Calculated properties

At the HSE06 (relaxed in HSE06) level, interstitial H in amorphous InGaZnO4 (cooled at 3 K/ps) (168-atom sample no. 4) (remark: a learned potential made the glass; not checked against measurements; the RPA puts such levels lower in energy) shows a +1/-1 charge-state transition level measured downward from the CBM (each charge at its preferred site, non-hydride configurations excluded at -1) of -0.90 eV and a (+1/-1) charge transition level below the conduction band minimum, between the most stable site of each charge state of -0.71 eV.
According to DD-PBE0, the chlorine-on-oxygen substitutional defect in amorphous indium-gallium-zinc oxide (In:Ga:Zn molar ratio of 3:1:1) (O site whose first coordination shell was Zn at 1.96, 2.06 and 2.14 Å plus In at 2.08 Å) (remark: a learned potential made the glass; not checked against measurements; one site in one model; the ion has left its site, so it's more like an interstitial near a neutral vacancy) has a transition level (+/-) below Ec of -0.57 eV.
According to r2SCAN meta-GGA, interstitial O2 in an amorphous In–Ga–Zn oxide with atomic ratio In:Ga:Zn = 1:1:2 (site bordering a void, geometry at charge 0: spin-triplet O2, both O atoms without metal bonds) (remark: a learned potential made the glass; not checked against measurements, and a related check on crystals missed; one site in one model; includes a lasting rearrangement of the glass) has a transition level (0/2-) below Ec of 0.73 eV, an acceptor level (0/-) below Ec of 0.65 eV and a double acceptor level (-/2-) below Ec of 0.80 eV.
At the HISS level, the fluorine-on-oxygen substitutional defect in amorphous indium-gallium-zinc oxide (In:Ga:Zn molar ratio of 1:4:1) (at the oxygen position bound to gallium at 1.85, 1.90 and 2.13 Å and to zinc at 2.20 Å before defect formation) (remark: a learned potential made the glass; not checked against measurements; one site in one model) shows a transition level (+/-) below Ec of -0.35 eV.